Simulation summary

When trigonal Pb₂Sb₂O₇ (Naples yellow) (space group P3₁21) is calculated with r2SCAN, the bulk modulus K is 131 GPa.
When inverse spinel nickel gallium oxide (space group Imma) is calculated with r²SCAN+U, the bulk modulus K is 212 GPa.
When rhombohedral MgGa₂Se₄ (magnesium gallium selenide) (space group R-3m) is calculated with r²SCAN+rVV10, the bulk modulus K is 37 GPa.
We ran r²SCAN+U on CdMnAlF7 (space group P21/m) and found that its bulk modulus K is 55 GPa.